Calculated properties

With LC-ωPBE, we obtain for near-interface Si dangling bond (back bonds: 2 Si, 1 O) in HfO₂ on Si(001) (0.4 Å into the Si from interface 1, the upper (001) face of Si against HfO2, total charge 0, reaction: Si• + HF → Si-F + H) (remark: one path at one site in one model; the released atom ends up bonded, not free; an end point may not be fully relaxed; not checked against measurements) an energy of the final state relative to the neutral dangling bond alone and HF in the gas of -0.88 eV and a reaction energy from separated reactants to separated products of -0.33 eV. With LC-ωPBE, we obtain for a Si dangling bond (backed by three Si, a centre of the Pb family) near the interface of SiO₂ on (110) silicon (0.7 Å into the Si from interface 2, total charge 0, reaction: Si• + HF → Si-F + H) (remark: one path at one site in one model; the released atom ends up bonded, not free; an end point may not be fully relaxed; not checked against measurements) an energy of the final state relative to the neutral dangling bond alone and HF in the gas of 0.22 eV and a reaction energy from separated reactants to separated products of 0.46 eV. Calculations on a near-interface Ge dangling bond with three Ge back-bonds at GeO₂/Ge(001) (0.9 Å into the Ge from interface 1, total charge 0, reaction: Ge• + HF → Ge-F + H) with DFT-r2SCAN (remark: one path at one site in one model; may include a change elsewhere in the stack; the end is hardly a minimum; not checked against measurements) yield an energy of the final state relative to the neutral dangling bond alone and HF in the gas of 1.51 eV.